a free-standing (10-10) film of 6 cation layers cut from wurtzite (P63mc) ZnO, 2×1 cell, bare, doped with 1 Ca for Zn per 34 Å² cell, dopants in the outermost cation layer by r²SCAN on r²SCAN+rVV10 geometries (remark: the same calculation in r2SCAN+rVV10 missed its lab check) → Ca segregation energy from the middle of the slab, negative values favourable -0.461 eV per Ca
freestanding HfO2 membrane with (100) faces and 6 cation layers, derived from the polar oIII polymorph (Pca2_1), calcium substituted for hafnium in the second cation layer, 1 Ca and 1 oxygen vacancy per 51 Å² (1×2) cell, bare surfaces, polar axis along c by one-shot HSE06 on r²SCAN+rVV10 orbitals and geometries (remark: the same calculation in r2SCAN+rVV10 missed its lab check; includes a move of the O vacancy to the surface; the doped film is only metastable with the dopants in the middle; includes a rearrangement of a face with the dopants in the middle) → Ca segregation energy from the middle of the slab, negative values favourable -0.630 eV per Ca